Simulation summary

Formula & Space group & Theory & Result \\
\hline
tetragonal Th$_2$CN$_4$ & I4/mmm, no. 139 & r2SCAN meta-GGA & formation energy -1.32 eV per atom \\
monoclinic In$_2$IrLa$_8$ & C2/m, no. 12 & r2SCAN meta-GGA & n(La 5d) per atom summed over filled states 2.3; mean energy of the filled lanthanum 5d states measured from the Fermi level -1.40 eV; n(La 4f) per atom summed over filled states 0.1; mean energy of the filled lanthanum 4f states measured from the Fermi level -1.16 eV; n(Ir 5d) per atom summed over filled states 7.9; mean energy of the filled iridium 5d states measured from the Fermi level -2.88 eV \\
monoclinic CrCu$_2$Te$_3$ & C2/m, no. 12 & r2SCAN meta-GGA & Cr-site μ$_{spin}$ magnitude (incl. SOC) 3.18 μB \\
rhombohedral ZrCaAs$_2$ & R3m, no. 160 & r2SCAN meta-GGA & mean Bader basin volume V$_{Bader}$ of Ca 14.4 Å³; mean Bader basin volume V$_{Bader}$ of Zr 14.5 Å³; mean Bader basin volume V$_{Bader}$ of As 32.6 Å³ \\
orthorhombic Lu$_2$SrS$_4$ & Pnma, no. 62 & r2SCAN meta-GGA & hydrostatic pressure coefficient of the energy gap -49.3 meV/GPa; calculated band gap volume deformation potential 3.42 eV; calculated direct-gap volume deformation potential a$_V$ 3.42 eV; bulk modulus (K) 69.3 GPa \\
CsAgFeF6 & Pnma & r2SCAN+U & effective hole mass along the crystallographic c axis 22 m0 \\
monoclinic C$_{13}$H$_6$O$_4$S$_5$ & Cm, no. 8 & r2SCAN+SOC & valence-band spin splitting Δ$_v$ 1 meV; spin splitting Δ$_{CB}$ 1 meV \\
cubic Cu$_2$YCa & Fm$\bar{3}$m, no. 225 & r2SCAN meta-GGA & bare intraband plasma frequency ħω_p 5.57 eV; energy of the lowest plasmon mode 10.20 eV; −ε$_1$/ε$_2$ at 633 nm 0.26; solar absorptance of an opaque sample 36 %; visible light transmission (VLT) through a 10 nm film 50 %; mean interband ε″ (800–2500 nm) 15 \\
LiAcOI2 & P4/nmm & r2SCAN+rVV10 shifted to the HSE06 gap & ordinary index n$_o$ at 589 nm (E ⊥ c) 2.11; c-axis refractive index at 589 nm 2.08 \\
cubic CaK$_2$AtO$_6$ & Fm$\bar{3}$m, no. 225 & r2SCAN meta-GGA & O-site μ$_{spin}$ magnitude (incl. SOC) 0.16 μB; spin contribution to the total magnetic moment with SOC 1.00 μB per formula unit \\
Mn2P5O15 & P2/c & r2SCAN+U & mean Bader basin volume V$_{Bader}$ of Mn 9.1 Å³; mean Bader basin volume V$_{Bader}$ of P 2.8 Å³; mean Bader basin volume V$_{Bader}$ of O 15.9 Å³ \\
HfFe2Pd8 & C2/m & r2SCAN meta-GGA & density of states at the Fermi level with spin-orbit coupling 0.55 per eV per atom \\
C13H12N4O2 & P21/m & r2SCAN+rVV10 & d$_{NN}$(H–N) 1.02 Å; d$_{NN}$(C–H) 1.08 Å; d$_{NN}$(C–O) 1.23 Å; d$_{NN}$(C–N) 1.29 Å; nearest-neighbour C–C distance 1.38 Å \\
NiPd2 & C2/m & r2SCAN meta-GGA & mean Bader basin volume V$_{Bader}$ of Ni 10.9 Å³; mean Bader basin volume V$_{Bader}$ of Pd 15.3 Å³ \\
LaCoSn2Bi & P4/mmm & r2SCAN+rVV10 & mean atoms-in-molecules (AIM) charge on La 1.35 e; mean atoms-in-molecules (AIM) charge on Co -0.63 e; mean atoms-in-molecules (AIM) charge on Sn 0.07 e; mean atoms-in-molecules (AIM) charge on Bi -0.86 e \\
triclinic C$_{10}$H$_{13}$AgO$_2$S$_2$ & P$\bar{1}$, no. 2 & r2SCAN+rVV10 & modulus of elasticity in shear 5.4 GPa; Young's modulus E 13.9 GPa; Poisson's coefficient ν 0.29; ρ$_{calc}$ 1.91 g/cm³; bulk modulus (K) 10.9 GPa; universal anisotropy factor A$_U$ 3.3 \\
CaCo2Mn4O12 & C2 & r2SCAN+U+rVV10 & depth of the other spin channel's band edge below the valence band maximum 0.45 eV; E$_{CBM}$(opposite spin) − E$_{CBM}$ 0.52 eV \\
monoclinic HoRb$_3$Sb$_2$Te$_6$ & C2/m, no. 12 & r2SCAN+rVV10 shifted to the HSE06 gap & long-wavelength refractive index 3.15; optical permittivity ε$_{opt}$ 9.93; n(589 nm) 5.28; static electronic birefringence 0.461; birefringence at 589 nm 2.681; optical absorption edge at 1 μm⁻¹ (direct transitions only) 2.04 eV \\
rhombohedral SrRhB$_2$O$_6$ & R$\bar{3}$, no. 148 & r2SCAN meta-GGA & mean atoms-in-molecules (AIM) charge on Sr 1.69 e; mean atoms-in-molecules (AIM) charge on Rh 1.75 e; mean atoms-in-molecules (AIM) charge on B 2.41 e; mean atoms-in-molecules (AIM) charge on O -1.38 e \\
monoclinic AuAg$_2$F$_3$ & C2/m, no. 12 & r2SCAN meta-GGA & ρ$_{calc}$ 8.48 g/cm³ \\
monoclinic Cu$_5$Ni$_6$Ta & P2/m, no. 10 & r2SCAN meta-GGA & lightness (L*) 84; a* (CIELAB colour) 0.00; color parameter b* 5; CIE 1976 a,b chroma 5 \\
monoclinic Fe$_2$La$_3$O$_{10}$ & C2/m, no. 12 & r2SCAN+U & bulk modulus K 124 GPa \\
Nb5Ga & Cmmm & r2SCAN meta-GGA & resistivity × MFP, worst axis 15.1 ×10⁻¹⁶ Ω m² \\
SrRhZn2 & R-3m & r2SCAN meta-GGA & mean Bader basin volume V$_{Bader}$ of Sr 21.1 Å³; mean Bader basin volume V$_{Bader}$ of Rh 27.7 Å³; mean Bader basin volume V$_{Bader}$ of Zn 18.9 Å³ \\